DFT results

Ca$_4$MgAg [P4/mmm] / r²SCAN / B$_0$ 25 GPa